DFT results

Calculations on a defect pair of a phosphorus substitutional on carbon and a scandium substitutional on silicon (P_C–Sc_Si) in 4H-carborundum (P63mc) (4H polytype, charge +1, Cs but nearly C3v symmetry) with HSE06 at r2SCAN's lattice yield an average distance between the defect P atom and 3 neighboring Si atoms of 2.145 angstrom.